First-principles data

Within ωB97M-V/SMD//B3LYP-D4, the breaking of the silicon-silicon bond in SiH2(SiH3)-SiH3 (a molecular model of silicon) by the F⁻ ion in water (1 further explicit water, etchant at 1 mol/L, associative path) (remark: this method missed its lab check; with so few waters the separated reactants lie too high, so the etchant seems too reactive) is found to have a ΔEel(TS4, H transfer) vs. separated reactants of 21.1 kJ/mol and an Eel(product complex) − Eel(separated reactants) of -101.7 kJ/mol.

Ti(CH3)Cl2(ads) → TiCl2(ads) + CH3(ads) on Al3Ti(110) with Al termination was studied in rev-vdW-DF2 (remark: this method missed its lab check), where its activation energy from the adsorbed reactant equals 0.53 eV.

gaseous ZnF(OH)⁻ (doublet, anion of: fluoro(hydroxo)zinc) was studied in ωB97X-D3(BJ), where its Zn–F distance equals 1.899 Å, its Zn–O distance equals 1.906 Å and its F–Zn–O angle equals 115 °.

Within r2SCAN+rVV10, the etch step (*Si)2(*SiBr)SiBr + H(g) → Si-H-Si, with the radical bridging the two atoms whose bond has parted (H• breaking the Si-Si dimer bond) on (2×1) Si(100) with Br on every dimer atom, one each (1.18 nm² cell) (remark: not checked against measurements; its electronic state is in doubt) is found to have an E(product) − E(separated reactants) of -0.89 eV.

The removal of one surface atom as SiF4(g) on otherwise clean, siloxane-terminated (0001) surface of α-quartz SiO2 at an adsorbed HF coverage of 7.0 nm⁻² (1.44 nm² cell) was studied in HSE06//r2SCAN+rVV10 (remark: not checked against measurements; a rebuilt layer, which a real surface needn't reach; an upper bound), where its removal energy at the easiest site found, with any ligands taken from the surface equals 1.74 eV.

Within HSE06+rVV10 on r2SCAN+rVV10 geometries, one Mo atom on a free-standing GaSe monolayer missing one Se atom from its upper face (remark: the same calculation in r2SCAN+rVV10 missed its lab check) is found to have a binding energy at the most stable site, relative to the free atom (positive = bound) of 5.07 eV and a lowest-energy-site energy with respect to an adatom on the pristine monolayer of -4.38 eV.

Within a mean-field microkinetic model on r2SCAN+rVV10//rev-vdW-DF2 (worse than guessing on published processes), thermal ALD, film: Al3Ta, starting surface: Al3Ta(110), Al-terminated, pulse sequence: TaBr5, AlH(CH3)2 (doses: 10 Pa for 2 s then 100 Pa for 10 s, with 5 s purges) (remark: this model missed its lab check; saturation is unsure, as dense layers rebuild the surface; the cycles deposit an excess of the co-reactant's metal, off the film's composition; the amount may depend on the film's assumed reach; the co-reactant alone keeps depositing its own metal) is found to have a net Al GPC at 400 °C of 5700 atoms/nm² and a net Ta GPC at 400 °C of 1.5 atoms/nm².

Within RPA+rSE@PBEsol//r2SCAN+rVV10, NH3 adsorbate on a clean AlN(10-10) substrate (coverage 1.08 per nm², intact) (remark: not checked against measurements) is found to have an adsorption energy, defined as E(adsorbate/surface) − E(surface) − E(free adsorbate) of -1.83 eV.

gaseous RuBr2(CO) (name: dibromo(carbonyl)ruthenium) was studied in ωB97M-V//ωB97X-D3(BJ) (remark: a ground state's spin is unsure), where its E(cation, optimized) − E(cation, neutral geometry) equals -0.27 eV.

Within rev-vdW-DF2, HCOO* on W(110) (1.14 nm² cell) (remark: a forced packing, past saturation) is found to have a WF at 9.7 per nm² of 5.58 eV, a mean atoms-in-molecules (Bader) net charge per adsorbate at 9.7 per square nanometre of -0.63 e, a WF at 10.5 per nm² of 5.85 eV, a mean atoms-in-molecules (Bader) net charge per adsorbate at 10.5 per square nanometre of -0.63 e, a WF at 11.4 per nm² of 5.96 eV and a mean atoms-in-molecules (Bader) net charge per adsorbate at 11.4 per square nanometre of -0.67 e.

a regular Si-N bond near the interface of nitrided SiO2 on the polar faces of 4H-SiC (0.3 Å into the amorphous SiO2 from interface 1, the Si face, (0001), of 4H-SiC against nitrided SiO2, total charge 0, reaction: Si-N + H2 → Si-H + H-N) was studied in HISS (remark: one path at one site in one model; not checked against measurements), where its total-energy change from initial to final state equals 0.66 eV.

Within DFT (r2SCAN), an O atom (bonded to 3 In; to 3 In and 1 Ga without the defect; 3.63 Å from the defect) at an O vacancy (charge +2; the missing O was bonded to 2 In and 1 Ga; nearest metals In at 2.2 Å, Ga at 2.3 Å, In at 2.6 Å, In at 3.0 Å and Ga at 3.4 Å) in a-InGaZnO (In:Ga:Zn = 3:2:1) (remark: not checked against measurements; a learned potential made the glass; without the cell's charged background, about 0.2 eV higher per unit of positive charge; with the core hole its sign may differ) is found to have an initial-state ΔBE(O 1s) vs. the O mean in the defect-free film of -0.52 eV and an initial-state oxygen 1s core-electron binding energy minus that of the same atom without the defect of -0.21 eV.

An H atom (neighbours Zn at 1.73 Å (which has 4 O), Zn at 2.00 Å (4 O); nearest O at 2.56 and 2.62 Å) with the most spin in its sphere at interstitial H (charge 0; as H on metal; nearest metals Zn at 1.7 Å, Zn at 2.0 Å, Ga at 3.0 Å, Ga at 3.1 Å and Ga at 3.1 Å) in amorphous gallium-zinc oxide (1:1 Ga:Zn) was studied in HSE06 on r2SCAN geometries (remark: a learned potential made the glass; this form is never the stable one in HSE06), where its isotropic ¹H HFCC equals 915 MHz, its ¹H A-tensor principal value (smallest by absolute value) equals 913 MHz, its second-strongest principal hyperfine coupling to the hydrogen-1 nucleus equals 915 MHz and its principal hyperfine parameter Aii of ¹H (largest in magnitude) equals 916 MHz.

The reaction Si-O + HCl → Si-Cl + H-O of one molecule with one Si-O bond in PSG with a 1:8 P:Si atomic ratio (modeled as Si32P4O74) (at one 1.63 Å bond picked for a low transition state, with the attacked Si bonded to 4 O, and the leaving O to 2 Si at an angle of 127° to the bond) was studied in r2SCAN on r2SCAN+rVV10 geometries (remark: the same calculation in r2SCAN+rVV10 missed its lab check on reaction energies; the glass is a bond-switching model), where its reaction energy ΔE referenced to the isolated molecule and the bare glass, negative if favorable equals 0.45 eV.

The band of the Mo-C stretch of C bonded to Mo and O (one mode per cell) at the reacting site after the step Mo(CO)6 → Mo(CO)5* + CO on hydroxylated monoclinic HfO2(-111), with 2.3 terminal OH and 2.3 bridging OH per nm² (1.3 nm² cell) was studied in DFT-PBEsol (remark: the product may have lower forms), where its avg. bond length (stretching bonds) equals 1.963 Å.

EtCOOH adsorbed on bare θ-TaN(0001), ending in Ta (coverage 1.12 per nm², reacted: split into C3H5 (on Ta), O (on Ta) and OH (on Ta), 2 C-O bonds opened) was studied in vdW-DF2 (remark: the same calculation in r2SCAN+rVV10 missed its lab check; the surface is metastable, as it has a lower form; other products may be lower), where its ΔE_ads, reactive, from the gas phase (exothermic < 0) equals -7.22 eV.